1. Ca2MnIrO6 (space group P21/c, #14): r2SCAN+U magnetic polarization J 0.21 T, spin polarization ratio at the Fermi level 100 %
2. MgCdCr4Se8 (space group F-43m, #216): DFT-r2SCAN magnetic polarization J 0.45 T